Calculated properties

PBE0-D3(BJ)//ωB97X-D3(BJ) predicts that the gas-phase dissociative ionization e⁻ + AlOCl2 → AlCl2⁺ + O + 2 e⁻ (remark: not checked against measurements) has a thermochemical threshold at 0 K of 12.35 eV.
ωB97M-V//ωB97X-D3(BJ) predicts that the dissociative ionization channel e⁻ + Si(CF3)4 → Si(CF3)3⁺ + CF3 + 2e⁻ (gas phase, rearranged cation) (remark: not checked against measurements) has a thermochemical threshold at 0 K of 9.88 eV.
r2SCAN-D4//ωB97X-D3(BJ) predicts that dissociative electron capture by gaseous HfFCl to give HfCl⁻ and atomic fluorine (remark: not checked against measurements) has a thermochemical threshold at 0 K of 6.39 eV.
PBE0-D3(BJ)//ωB97X-D3(BJ) predicts that the gas-phase dissociative electron attachment e⁻ + SnMe3(Me-amd) → SnMe3⁻ + Me-amd (Me-amd: N,N'-dimethylacetamidinato) (remark: not checked against measurements) has a thermochemical threshold at 0 K of 1.52 eV.
ωB97M-V//ωB97X-D3(BJ) predicts that the gas-phase dissociative ionization e⁻ + BMeI → BI + CH3⁺ + 2 e⁻ (remark: not checked against measurements) has a thermochemical threshold at 0 K of 12.71 eV.
B2GP-PLYP-D3(BJ)//ωB97X-D3(BJ) predicts that Mg(SH)⁻ formation through loss of neutral SH in DEA to gaseous Mg(SH)2 (remark: not checked against measurements) has a thermochemical threshold at 0 K of 2.14 eV.
ωB97M-V//ωB97X-D3(BJ) predicts that the electron-induced dipolar dissociation of gaseous VH3 into H⁻ and rearranged VH2⁺ (remark: not checked against measurements) has a thermochemical threshold at 0 K of 8.26 eV.
B2GP-PLYP-D3(BJ)//ωB97X-D3(BJ) gives the gas-phase dissociative electron attachment e⁻ + GeMeBr → GeBr + CH3⁻ (remark: not checked against measurements) a thermochemical threshold at 0 K of 2.68 eV.
r2SCAN-D4//ωB97X-D3(BJ) predicts that dissociative electron capture by gaseous BHCl2 to give BCl2⁻ and atomic hydrogen (remark: not checked against measurements) has a thermochemical threshold at 0 K of 3.12 eV.
CCSD(T)//ωB97X-D3(BJ) gives the gas-phase dissociative electron attachment e⁻ + SiMe3(NEt2) → SiMe2(NEt2)⁻ + CH3 (remark: not checked against measurements) a thermochemical threshold at 0 K of 2.93 eV.
ωB97M-V//ωB97X-D3(BJ) gives the gas-phase dissociative electron attachment e⁻ + C2HF3 → CF2=CH⁻ + F (parent molecule: trifluoroethylene) (remark: not checked against measurements) a thermochemical threshold at 0 K of 3.23 eV.
ωB97M-V//ωB97X-D3(BJ) predicts that the gas-phase electron-impact dissociative ionization e + AlClBr2 → AlClBr⁺ + Br + 2e (remark: not checked against measurements) has a thermochemical threshold at 0 K of 11.80 eV.